Compound & Space group & Method & Lattice parameter a [Å] & Unit-cell parameter c [Å] & Density ρ [g/cm^3] & Average nearest-neighbour interatomic distance [Å] \\
\hline
trigonal SrCa$_{2}$O$_{3}$ & P$\bar{3}$m1, #164 & r²SCAN & 3.474 & 8.535 & 4.016 & 2.443 \\